Simulation summary

In experiments on BN (cubic, F-43m), the electron affinity is -0.3 eV. At the DFT-r2SCAN level, a 2D form of hexagonal BN [P6̄m2, No. 187] (4 layers) (remark: doubtful) shows a conduction band minimum below the vacuum level of 1.2 eV. According to r2SCAN+D4, the rhombohedral InGaAsBi (112̄0) surface [R3m, No. 160] (8.8 Å film) has a conduction band minimum below the vacuum level of 3.8 eV. In experiments on GaAs (cubic, F-43m), the electron affinity is 4.07 eV. According to DFT (LDA), the wurtzite GaAs (112̄0) surface (12.2 Å film) has a conduction band minimum below the vacuum level of 4.4 eV. At the DFT-PBEsol level, a slab model of the (101̄0) surface of ZnSe (about 10 Å thick, with O for the outermost Se) shows a conduction band minimum below the vacuum level of 4.5 eV. According to DFT-PBE, the (110) surface of CaV2O6 [C2/m] (13.7 Å film) has a conduction band minimum below the vacuum level of 4.8 eV. At the DFT (LDA) level, a 2D form of monoclinic Zr₃S₄Se₂ [C2/m, No. 12] (1 layer) shows a conduction band minimum below the vacuum level of 5.5 eV. At the PBE+D3(BJ) level, a 2D form of CdCl2-type CdBr₂ (2 layers) shows a conduction band minimum below the vacuum level of 4.1 eV. According to LAK, a 2D form of GeTe has a conduction band minimum below the vacuum level of 3.3 eV. When SiO2 (amorphous) is measured, the electron affinity is 0.9 eV (298 K). At the SCAN level, the orthorhombic SiO₂ (110) surface [C222₁, No. 20] (13.2 Å film) shows a conduction band minimum below the vacuum level of 4.3 eV. As measured, MgO (Fm-3m) has an electron affinity of 1 eV. At the PW91 level, the B4 MgO (112̄0) surface (16.5 Å film) shows a conduction band minimum below the vacuum level of 2.4 eV. According to vdW-DF-cx, the Si (110) surface (7.7 Å film, hydrogen-capped) has a conduction band minimum below the vacuum level of 3.6 eV. At the r2SCAN+D3(BJ) level, a slab model of the (010) surface of Si₂N₂O (about 8 Å thick, with As for the outermost N) shows a conduction band minimum below the vacuum level of 3.9 eV. At the DFT-r2SCAN level, a 2D form of rhombohedral BiScSe₂Te [R3m, No. 160] (1 layer) (remark: doubtful) shows a conduction band minimum below the vacuum level of 5.0 eV. As measured, GaP (zincblende, F-43m) has an electron affinity of 3.8 eV (298 K). According to DFT-PBEsol, the wurtzite GaP (112̄0) surface [P6₃mc, No. 186] (3.9 Å film) has a conduction band minimum below the vacuum level of 3.9 eV. According to DFT-r2SCAN, a 2D form of monoclinic ordered In₀.₅Ga₀.₅Se [Cm, No. 8] (2 layers) (remark: doubtful) has a conduction band minimum below the vacuum level of 4.3 eV. According to PBE0, a 2D form of monoclinic SnSSe [P2/m, No. 10] (5 layers) has a conduction band minimum below the vacuum level of 4.8 eV. According to PBE+D4, the trigonal ordered Ga₀.₇₅Al₀.₂₅As₀.₇₅Sb₀.₂₅ (112̄0) surface [P3m1, No. 156] (6.2 Å film) has a conduction band minimum below the vacuum level of 4.4 eV. At the HSE03 level, a 2D form of rhombohedral ordered In₀.₅Ga₀.₅S₀.₅Se₀.₅ [R3m, No. 160] (2 layers) shows a conduction band minimum below the vacuum level of 4.4 eV. When SnO2 (P42/mnm) is measured, the electron affinity is 4.3 eV. At the r2SCAN+D3(BJ) level, the (101) surface of rutile SnO2 [P42/mnm] (10.8 Å film) shows a conduction band minimum below the vacuum level of 6.2 eV. According to PBEsol+D3(BJ), the gamma-CuBr (110) surface [F4̄3m, No. 216] (8.1 Å film) has a conduction band minimum below the vacuum level of 3.8 eV. According to DFT-PBEsol, the rhombohedral ordered Mg₀.₅Cd₀.₅Se (112̄0) surface [R3m, No. 160] (8.5 Å film) has a conduction band minimum below the vacuum level of 4.1 eV. At the DFT-PBEsol level, the orthorhombic Ge₂N₂O (010) surface [Cmc2₁, No. 36] (5.8 Å film) shows a conduction band minimum below the vacuum level of 4.8 eV. According to PBE+D3(BJ), the α-CdSO₄ (100) surface [Pmn2₁, No. 31] (9.9 Å film) has a conduction band minimum below the vacuum level of 4.6 eV. According to r2SCAN+rVV10, the (010) surface of MgSiP2 [Pna21] (4.0 Å film) has a conduction band minimum below the vacuum level of 4.3 eV.